zinc-blende GaSb (F-43m) | DFT-PBEsol (remark: doubtful: the smearing may have much effect on the result) | bulk modulus B0 47 GPa [experiment: bulk modulus = 56.3 GPa (zincblende)]
RuRh (R-3m), (11-20) surface, 8.0 Å film | DFT-PBE (remark: doubtful: it includes the strain energy of another functional's geometry) | γ_surf 2.67 J m⁻²
orthorhombic Ti2N2ClBr (Pmm2) | PBE+D3(BJ) | formation energy from the elements -1.56 eV per atom
rhombohedral cadmium(II) chloride (R-3m), 2D sheet, 5-layer-thick film | revPBE+D3(BJ) | cleavage energy 0.29 J m⁻²
D019 GaFe3, (0001) face, slab thickness = 4.1 Å | DFT-PBEsol | DOS within ~0.2 eV of EF 1.201 states/eV per atom | spin polarisation in the vicinity of the Fermi level -61.22 % | largest on-site spin moment 2.440 Bohr magnetons
tetragonal zinc(II) sulfide (P42/mnm), (001) face, slab thickness = 7.6 Å | DFT-r2SCAN | valence band maximum below the vacuum level 6.42 eV [experiment: ZnS (phase not stated): ionisation energy = 7.5 eV]
caesium chloride, film, in (001) orientation,, around 11 Å in thickness | rSCAN | valence band maximum below the vacuum level 6.12 eV
GaAl3B2As5P (Cm) | DFT-PBE | formation energy from the elements -0.16 eV per atom
rhombohedral GaIn4As2Sb3 (R3m), (11-20) face, slab thickness = 6.7 Å | DFT-r2SCAN | valence band maximum below the vacuum level 4.89 eV
rhombohedral osmium monosilicide (R3), neutral silicon vacancy defect (VSi) (4-fold site), +1% biaxial strain in the (111) plane, 32-atom supercell | DFT-PBEsol | mean radial displacement of the defect's first coordination shell (positive outward) -0.031 Å | maximum host-atom displacement 0.116 Å
hexagonal tantalum mononitride (P63/mmc), carbon dopant on a nitrogen site (CN), 1/18 substitution | DFT-PBE | substitutional energy 0.77 eV
cubic AuPt3 (Pm-3m), (111) face, slab thickness = 4.6 Å | DFT-PBEsol | work function 5.87 eV